Calculations on Sc2AlB2 [Cmmm, orthorhombic] with r2SCAN yield a states at the Fermi level of 0.26 per eV per atom. Calculations on Ca4ZrTa3N8 [R-3m, rhombohedral] with r2SCAN yield a states at the Fermi level of 0.27 per eV per atom. Calculations on PuAuAs2 [P4/nmm] with r2SCAN yield a states at the Fermi level of 0.30 per eV per atom. With r2SCAN, we obtain for Y4CSe [C2/c, monoclinic] a states at the Fermi level of 0.55 per eV per atom. Calculations on Ag3InCl8 [C2/m, monoclinic] with r2SCAN+rVV10 yield a states at the Fermi level of 0.46 per eV per atom. With r2SCAN, we obtain for SrPd2GeSb [P4/nmm] a states at the Fermi level of 0.49 per eV per atom. Calculations on MgFe2RuC [P4/mmm] with r2SCAN yield a states at the Fermi level of 0.32 per eV per atom. With r2SCAN, we obtain for Sr2AgZn3Ge4 [P-4m2, tetragonal] a states at the Fermi level of 0.29 per eV per atom. With r2SCAN, we obtain for La4In2O [I4/mmm, tetragonal] a states at the Fermi level of 0.40 per eV per atom. With r2SCAN, we obtain for Ca3IrIn3Sn2 [P-62m, hexagonal] a states at the Fermi level of 0.68 per eV per atom. With r2SCAN, we obtain for CuAl2Se4 [I-42m, tetragonal] a states at the Fermi level of 0.59 per eV per atom. With r2SCAN, we obtain for Mg5Pd6Pt [Immm] a states at the Fermi level of 0.26 per eV per atom.